At the HSE03 level, BaBi2Li2SrTe6 (Pm, No. 6) shows a computed band gap of 1.60 eV.
At the HSE03 level, the (11-20) surface plane of AuLaSn (P6_3mc, No. 186) (7.1 Å thick film) shows a computed band gap of 0.00 eV.
According to HISS+SOC, the (010) surface plane of Rb2SnTe4Zn2 (C2/m, No. 12) (4.4 Å thick film) has a computed band gap of 2.15 eV.
At the r2SCAN meta-GGA level, CHf2 (Fd-3m, No. 227) shows a computed band gap of 0.00 eV.